Compound	Space group	System	Theory	Remark	Valence band maximum below the vacuum level [eV]	experimental value
(110) cubic AlSb surface	F4̄3m	10.9 Å slab	DFT-PBE	-	4.83	ionisation energy = 5.22 eV (single crystal, (110) face, 2e+17 carriers per cm³, 300 K, p-type, photoemission threshold)
In3Al2As2Sb3	Imm2	(100) surface, 4.4 Å film	DFT-PBE	-	4.91	-
(0001) beta-Si₃N₄ surface	-	5.8 Å slab	PBE0@PBE	-	7.46	-
(010) monoclinic SnGe₂Te₃ surface	Cm	4.3 Å slab	DFT-PBE	-	4.63	-
(001) alpha-cristobalite GeO₂ surface	P4₁2₁2	5.4 Å slab	PBE+D3	-	7.95	-
rhombohedral BiSbSe₂Te	R3m	two-dimensional (2D) nanosheet, 1-layer-thick film	r²SCAN+rVV10	-	5.80	-
HfMoN2	P-6m2	(11-20) surface, 4.5 Å film	DFT-r2SCAN	-	3.62	-
hexagonal InTe	P6₃/mmc	two-dimensional (2D) nanosheet, 3-layer-thick film	PBE+D3	-	4.82	-
Sr₂NF	-	thin (112̄0)-oriented layer, film thickness ~8 Å, {110}-oriented with respect to the parent cubic axes	DFT-PBEsol	-	2.44	-
MgTiO3	-	(0001) film, about 9 Å thick, with Sn for the outermost Ti	rev-vdW-DF2	-	5.95	-
monoclinic ZrSnS₂Se₂	Pm	two-dimensional (2D) nanosheet, 1-layer-thick film	DFT-HSE06	doubtful	6.48	-
(110) cubic CaHF surface	F4̄3m	11.6 Å slab	HSE06@PBE	-	5.71	-
(010) monoclinic InGa₅P₆ surface	Cm	17.5 Å slab	HSE06@PBE	-	5.72	-
(100) orthorhombic AgCuAs₂S₂ surface	Pmn2₁	5.7 Å slab	DFT-PBEsol	-	5.01	-
(110) orthorhombic LiSi₂N₃ surface	Cmc2₁	9.2 Å slab	DFT-r2SCAN	-	5.66	-
(100) orthorhombic GeSc₂SeTe₃ surface	Imm2	11.6 Å slab	DFT-r2SCAN	-	4.91	-
Si2N2O	Cmc21	(110) surface, 18.8 Å film	DFT-PBE	-	6.94	-
(112̄0) wurtzite InP surface	-	10.4 Å slab	vdW-DF-cx	-	5.37	InP (F-43m): ionisation energy = 5.7 eV (photoemission threshold)
(110) zincblende SiC surface	-	4.6 Å thick hydrogen-passivated film	DFT-PBE	-	5.26	-
tetragonal SnO	-	two-dimensional (2D) nanosheet, 3-layer-thick film	r²SCAN+rVV10	-	4.41	SnO (P4/nmm): ionisation energy = 4.65 eV (film, p-type, measured in air, photoelectron spectroscopy in air)
monoclinic WMo₃S₈	Cm	two-dimensional (2D) nanosheet, 1-layer-thick film	DFT (LDA)	-	6.14	-
(001) CsGaS₂-mC16 surface	-	16.6 Å slab	HSE06@PBE	-	6.01	-
(112̄0) CuPt-type Ga₂AsSb surface	-	6.2 Å slab	DFT-PBE	-	4.64	-
(112̄0) rhombohedral Cd₂Mn₃Te₅ surface	R3m	9.0 Å slab	DFT-PBEsol	not the ground state	4.56	-
(100) tetragonal Ga₃P₂As surface	I4̄m2	5.8 Å slab	PW91	-	5.13	-
(112̄0) trigonal Ge₃Si surface	P3m1	6.0 Å thick hydrogen-passivated film	DFT-PBE	-	5.04	-
(112̄0) trigonal MgHgSe₂ surface	P3m1	8.5 Å slab	PBE+D3	-	5.76	-
α-GeTe	R3m	(11-20) surface, 8.3 Å film	RPBE	-	4.30	-
Sc₄SeS₅	-	two-dimensional (2D) nanosheet	DFT-r2SCAN	doubtful	6.80	-
WS₂	-	Mo-for-W substitution in a sheet, 1 of 12 replaced	DFT (LDA)	-	5.95	-
(112̄0) trigonal Mg₃SSeTe surface	P3m1	10.6 Å slab	DFT-r2SCAN	-	5.82	-
(112̄0) anti-CdCl2-type Cs₂O surface	R3̄m	8.3 Å slab	r²SCAN+D4	-	2.00	-